First-principles data

- SnGe3Si10 (space group R3m): GFN1-xTB (tight binding) density of electronic states g(E) within roughly 0.4 eV on either side of the Fermi level 0.102 states/eV per atom
- trigonal La2Pd6Sn (space group P-3), neutral native palladium interstitial, 27-atom cell, from the pure elements: r²SCAN formation enthalpy 0.9 eV
- W5Si3 (space group C2/c), Hf substituting for W (15-fold site), 1 in 20: PBEsol density of electronic states g(E) within roughly 0.4 eV on either side of the Fermi level 0.518 states/eV per atom
- Cu2Sb-type manganese aluminum germanide (space group P4/nmm): PBEsol+DMFT largest long-lived d-shell local moment in the paramagnetic state 1.797 Bohr magnetons, maximum short-time (τ = 0) d-shell moment 2.487 Bohr magnetons